DFT results

r²SCAN+rVV10 run on La2PZn (space group Cmcm) finished: electrons per atom (filled shells, La 5d) = 2.2, band centre from the Fermi level (filled shells, La 5d) = -1.85 eV, electrons per atom (filled shells, La 4f) = 0.1, band centre from the Fermi level (filled shells, La 4f) = -1.60 eV, electrons per atom (filled shells, Zn 3d) = 9.9, band centre from the Fermi level (filled shells, Zn 3d) = -7.12 eV
DFT (r2SCAN) run on ordered MgSe0.5S0.5 (space group P-4m2) finished: field gradient Vzz (Mg) = -0.21 ×10²¹ V/m², field gradient's asymmetry (Mg) = 0.79, quadrupole coupling size (Mg) = 1.03 MHz, highest NQR line (Mg) = 0.282 MHz, field gradient Vzz (Se) = 2.84 ×10²¹ V/m², field gradient's asymmetry (Se) = 0.00